DFT results

When Nb2Sn2S7Se (P3m1) is calculated with LDA, the density of states within about 0.4 eV of the Fermi level is 0.501 states/eV per atom.
When pyrite-type PdS2 (Pa-3) (at 4 GPa) is calculated with rMS-RPBEl, the density of states within about 0.4 eV of the Fermi level is 0.554 states/eV per atom.
When IrLaMgGe₂ (C2, no. 5) is calculated with HSE06, the density of states within about 0.4 eV of the Fermi level is 0.332 states/eV per atom.
We ran vdW-DF-cx on LuBaP₂O₈ (P3̄m1, no. 164) and found that its density of states within about 0.4 eV of the Fermi level is 0.748 states/eV per atom.
We ran r²SCAN-L on Pt₅CrP (P4/mmm, no. 123) (spin-polarized, FM) and found that its density of states within about 0.4 eV of the Fermi level is 0.693 states/eV per atom, its spin polarisation near the Fermi level is 67.29 % and its largest spin moment on one atom is 3.205 μB.
We ran PBEsol on In₄AgNi₇ (Imm2, no. 44) (under 10 GPa pressure) and found that its density of states within about 0.4 eV of the Fermi level is 0.637 states/eV per atom.
When Li3MgPd4Zn4 (Cm) is calculated with HSE06, the density of states within about 0.4 eV of the Fermi level is 0.219 states/eV per atom.
When Au₄V (C2/m, no. 12) (shear strain of +2.4% between the [010] and [100] directions) is calculated with HSE06, the density of states within about 0.4 eV of the Fermi level is 0.229 states/eV per atom, the energy relative to the unstrained cell is 2.001 meV/atom and the shear stress is 1.531 GPa.
When PdNbSi (Pnma, no. 62) ((010)-plane biaxial strain: +2.4%) is calculated with r2SCAN, the density of states within about 0.4 eV of the Fermi level is 0.521 states/eV per atom, the energy relative to the unstrained cell is 11.30 meV/atom and the mean in-plane stress, positive in tension is 4.727 GPa.
When Ge₃Sc₂Se₃Te₃ (R3m, no. 160) (under 2 GPa pressure) is calculated with rev-vdW-DF2, the density of states within about 0.4 eV of the Fermi level is 0.254 states/eV per atom.
We ran AM05 on SnC9Si2 (P-4m2) (+1.2% uniaxial strain along [110]) and found that its density of states within about 0.4 eV of the Fermi level is 0.059 states/eV per atom.
When Ti₃TaSi₄C₈ (R3m, no. 160) (under 8 GPa pressure) is calculated with PBEsol, the density of states within about 0.4 eV of the Fermi level is 0.176 states/eV per atom.
We ran BEEF-vdW on Al₄OsLa (Pmma, no. 51) ((010) in-plane biaxial strain of +2.4%, no out-of-plane cell relaxation) and found that its density of states within about 0.4 eV of the Fermi level is 0.437 states/eV per atom and its mean in-plane stress, positive in tension is 4.198 GPa.
We ran AM05 on SnCoCuSe₄ (Imma, no. 74) and found that its density of states within about 0.4 eV of the Fermi level is 0.412 states/eV per atom.
We ran LDA on C₄N₅Se₃ (P1̄, no. 2) (under 4.5 GPa pressure) and found that its density of states within about 0.4 eV of the Fermi level is 0.153 states/eV per atom.
When Ni₇Co₂Fe₃ (C2, no. 5) ((001)-plane biaxial strain: +1%) is calculated with HSE06, the density of states within about 0.4 eV of the Fermi level is 0.205 states/eV per atom, the spin polarisation near the Fermi level is 7.01 % and the largest spin moment on one atom is 3.382 μB.
When V9Se8 (P1) is calculated with HSE06, the density of states within about 0.4 eV of the Fermi level is 0.316 states/eV per atom.
We ran WC on AlZnIr₂ (Fm3̄m, no. 225) (remark: doubtful) and found that its density of states within about 0.4 eV of the Fermi level is 0.276 states/eV per atom.
When Zn₂Au₂Pb₃P₄ (P3̄m1, no. 164) is calculated with LDA, the density of states within about 0.4 eV of the Fermi level is 0.210 states/eV per atom.
When TiTa₂Sr₃O₉ (P3̄m1, no. 164) is calculated with r²SCAN+D3(BJ), the density of states within about 0.4 eV of the Fermi level is 0.226 states/eV per atom.
We ran PBEsol on Lu₂MgB₆ (P6/mmm, no. 191) (ordering with P6/mmm symmetry, 67% of pairs unlike) and found that its density of states within about 0.4 eV of the Fermi level is 0.264 states/eV per atom.
We ran r²SCAN-L on Sc6Ag2Ga3Sn (I4mm) and found that its density of states within about 0.4 eV of the Fermi level is 0.761 states/eV per atom.
When Ag2HgGeSe2Te2 (Ama2) is calculated with PBEsol (remark: doubtful: it relaxed to a cell whose proportions differ from the given one's by over 8%), the density of states within about 0.4 eV of the Fermi level is 0.412 states/eV per atom and the energy relative to the Fmm2 order is 66.53 meV/atom.
We ran SOGGA on PtNiNb (Pma2, no. 28) and found that its density of states within about 0.4 eV of the Fermi level is 1.197 states/eV per atom, its spin polarisation near the Fermi level is -0.18 % and its largest spin moment on one atom is 0.090 μB.
We ran HSE06 on Ag₂Sb₂MnSe₆ (C2, no. 5) (ordering with C2 symmetry, 67% of pairs unlike) and found that its density of states within about 0.4 eV of the Fermi level is 0.314 states/eV per atom, its spin polarisation near the Fermi level is 30.02 % and its largest spin moment on one atom is 4.486 μB.
We ran LDA on PtI₃ (P321, no. 150) (remark: doubtful: it relaxed to a cell whose proportions differ from the given one's by over 8%) and found that its density of states within about 0.4 eV of the Fermi level is 0.763 states/eV per atom.
We ran rSCAN on ordered Sn₁.₅Si₂Ge₂.₅C (R3m, no. 160) and found that its density of states within about 0.4 eV of the Fermi level is 0.147 states/eV per atom.
We ran PBEsol on ordered GeAs₀.₅P₀.₅ (Amm2, no. 38) and found that its density of states within about 0.4 eV of the Fermi level is 0.242 states/eV per atom.
We ran PBEsol on Ta12RhAuSb2 (Pmm2) (+1.6% biaxial strain in the (001) plane, other dimensions held) and found that its density of states within about 0.4 eV of the Fermi level is 0.850 states/eV per atom, its energy relative to the unstrained cell is 13.93 meV/atom and its mean in-plane stress, positive in tension is 7.603 GPa.
We ran HSE06 on Cr₃WNb₄N₄ (Amm2, no. 38) ([100] axis strained uniaxially by -0.5%) and found that its density of states within about 0.4 eV of the Fermi level is 0.269 states/eV per atom, its energy relative to the unstrained cell is 0.431 meV/atom and its uniaxial stress, positive in tension is -2.504 GPa.
When Ni₆PdFe₅ (Immm, no. 71) is calculated with WC, the density of states within about 0.4 eV of the Fermi level is 0.772 states/eV per atom, the spin polarisation near the Fermi level is -47.63 % and the largest spin moment on one atom is 2.750 μB.
When Sn₄Cu₂NbZr (Cm, no. 8) (under 16 GPa pressure) is calculated with r²SCAN+rVV10, the density of states within about 0.4 eV of the Fermi level is 0.277 states/eV per atom.